DFT results

compound, case, method, TS bond length of the new Al-N bond [Å], TS bond length of the new H-O bond [Å], TS bond length of the new H-C bond [Å], TS bond length of the scissile N-H bond [Å], TS bond length of the scissile O-H bond [Å], TS bond length of the scissile Al-C bond [Å]
(101) face of α-cristobalite (SiO2) bearing 4.9 single silanols (≡Si–OH) per square nanometre, "reaction O-Al(iBu)2* + NH3 → O-Al(iBu)(NH2)* + isobutane (co-reactant's ligand exchange; following O-H* + Al(iBu)3 → O-Al(iBu)2* + isobutane; the grafted Al is bonded to one O and one OH of the surface), simulation cell of area 1.63 nm²", r²SCAN+rVV10, 1.96, 1.73, 1.33, 1.05, 1.33, 2.10